When B on Si's site near the interface of SiO2 on Si(001) (model 3) (1.8 Å into the Si from interface 1) is calculated with TASK (remark: one site in one model; shallow levels aren't counted), the equilibrium charge state for any Fermi level position in the Si gap is -1 e.

When an O vacancy near the interface of HfO2/SiO2 on Si(110) (1.9 Å into the amorphous SiO2 from interface 1, the upper (110) face of Si against SiO2, at a site bonded to 2 Si) is calculated with HSE06 (remark: one site in one model; shallow levels aren't counted), the equilibrium charge state for any Fermi level position in the Si gap is 0.00 e.